DFT results

[DFT-r2SCAN] (1 1 1) orthorhombic B1 C1 Ta2 surface (space group #63): surface energy = 2.27 J/m2
[DFT-r2SCAN] (1 0 1) orthorhombic C1 O32 Sc7 Ti1 V7 surface (space group #42): surface energy = 0.73 J/m2
[r²SCAN+rVV10] (0 1 0) orthorhombic Cs1 La1 Te2 surface (space group #63): surface energy = 0.25 J/m2
[DFT-r2SCAN] SrCu2Si (space group P63/mmc), (11-24) surface: surface energy = 1.01 J/m2
[DFT-r2SCAN] (3 1 0) orthorhombic Bi2SiO5 surface (space group #36): surface energy = 0.68 J/m2
[DFT-r2SCAN] (0001) rhombohedral In2 Se1 Te1 surface (space group #160): surface energy = 0.03 J/m2
[DFT-r2SCAN] (2 1 1) tetragonal Al8 La5 O24 Sr1 Th2 surface (space group #115): surface energy = 1.49 J/m2
[DFT-r2SCAN] (1 0 2) orthorhombic B2 Ba3 N4 surface (space group #19): surface energy = 0.61 J/m2
[r²SCAN+rVV10] (1 0 1) orthorhombic Ga2 Na1 Pt1 surface (space group #62): surface energy = 0.88 J/m2
[DFT-r2SCAN] (1 1 0) orthorhombic Cu2 Ir2 Zn3 surface (space group #72): surface energy = 1.01 J/m2
[DFT-r2SCAN] Na4AgAsSe (space group Imma), (101) surface: surface energy = 0.41 J/m2
[DFT-r2SCAN] (1 0 0) monoclinic C2 Te1 Y2 surface (space group #12): surface energy = 0.68 J/m2
[DFT-PBEsol] La2NiBi (space group Pnma), (001) surface, no spin: surface energy = 0.84 J/m2
[DFT-r2SCAN] (10-11) trigonal C1 O2 Zr6 surface (space group #162): surface energy = 1.87 J/m2
[r²SCAN+rVV10] (1 0 0) spinel Lu2CdSe4 surface: surface energy = 0.73 J/m2
[DFT-r2SCAN] NaBiHf2O6 (space group R3), (01-12) surface: surface energy = 1.21 J/m2
[r²SCAN+rVV10] Sr8Sb5Br (space group I-4), (121) surface (remark: perhaps lowered by a distortion): surface energy = 0.72 J/m2
[r²SCAN+U] (1 0 -1) monoclinic Mo1 O6 W1 surface (space group #14) (remark: perhaps lowered by a distortion): surface energy = 0.53 J/m2
[DFT-r2SCAN] (2 1 0) cubic Al2 Cu1 Fe1 surface (space group #225): surface energy = 1.83 J/m2
[r²SCAN+rVV10] BaW3ReN5 (space group P4mm), (110) surface: surface energy = 1.75 J/m2
[r²SCAN+rVV10] (0 2 1) orthorhombic K1 Li1 Sc2 Te4 surface (space group #63): surface energy = 0.50 J/m2
[DFT-r2SCAN] Ti15Sn4WO40 (space group P1), (100) surface: surface energy = 1.03 J/m2
[r²SCAN+rVV10] (0001) trigonal Ge2 Ir3 Pt7 surface (space group #156): surface energy = 1.82 J/m2
[r²SCAN+U+rVV10] (21-31) rhombohedral Cu1 N2 O6 surface (space group #148) (remark: may be polar): surface energy = 0.39 J/m2